Simulation summary

Crystal; Space group; System; Theory; Remark; Result
KCa7(O2)8; P1, No. 1; -; r2SCAN0; the magnetic order is undecided; magnetic moment per atom 0.04 μB per atom
YTiGe; I4/mmm, No. 139; -; r2SCAN+rVV10; -; "shear elastic modulus 62 GPa; Young's modulus 152 GPa"
BaSrAs3; Pnna, No. 52; (110) face; r2SCAN+rVV10; -; surface energy σ 0.52 J m-2
Sr3Hg2Sn3; Cmcm, No. 63; -; r2SCAN; -; enthalpy of formation -0.66 eV per atom
TmAlO3; Pnma; neutral O vacancy; r2SCAN; 4f moments left out; total magnetic moment change ΔM upon vacancy formation 0.00 μ_B
Y2O2Se; P-3m1; -; optB86b-vdW; -; magnetic moment per atom 0.00 μB per atom
PrPdIn5; P4/mmm, No. 123; (112) face; r2SCAN; -; r²SCAN adsorption energy E_ads of molecularly adsorbed H2S -0.60 eV
U2NiC3; Pnma; (001) surface; r2SCAN; on (001), next to Ni and U; E_ads(dissociated H2, adjacent fragments, r2SCAN) -1.68 eV
ordered GaSb0.75As0.25; I-42m, No. 121; (102) face; r2SCAN+rVV10; -; surface energy σ 0.71 J m-2
Sc4Pd2In5; Pbam, No. 55; -; r2SCAN; -; enthalpy of formation -0.64 eV per atom
Zr3ZnN; Cmcm; -; r2SCAN; -; "particle elongation (Gibbs–Wulff construction) 1; flatness of the Wulff construction 1.14; fraction of the Wulff shape covered by the predominant {hkl} family 26.1 %; weighted surface energy of the Wulff shape 1.92 J m-2; E_form (5 nm NP) -0.753 eV per atom; Wulff shape sphericity Ψ 0.95"
Ag2ZnAl; Pmm2, No. 25; -; r2SCAN; -; "shear elastic modulus 26 GPa; Young's modulus 73 GPa"
ordered Hf0.25Ti0.75O2; P2/c, No. 13; vanadium substitutional on Ti; the study of a defect in HSE06 (in r2SCAN's lattice); -; "EC − ED (HSE06) 2.43 eV; HSE06 defect acceptor level above the VBM 2.77 eV; deepest defect energy level above the VBM or below the CBM, whichever is closer (DFT-HSE06) 2.06 eV"
Ba3GaO5; I4/mcm, No. 140; -; r2SCAN; -; "theoretical density 6.02 g/cm³; energy relative to competing phases 57 meV atom⁻¹; E_coh 5.09 eV per atom; DOS(EF) 0.58 per eV per atom"
ordered Ba0.2Sr0.8TiO3; P4/mmm, No. 123; (201) face; r2SCAN; -; surface energy σ 1.29 J m-2
half-Heusler LiZnAs; -; (110) face; r2SCAN; -; ionization potential (IP) 4.13 eV